Calculations on Si replacing As (SiAs) in AsSc₄Se₃ in I4/mmm (1 in 4) with TM (remark: doubtful: it includes the strain energy of another functional's geometry) yield a substitution energy of 1.07 eV.

Calculations on Ag replacing Pt (AgPt) (10-fold site) in MoPt₂Si₃ in Pmc2₁ (1 in 8) with DFT (LDA) (remark: doubtful: it includes the strain energy of another functional's geometry) yield a substitution energy of 2.04 eV.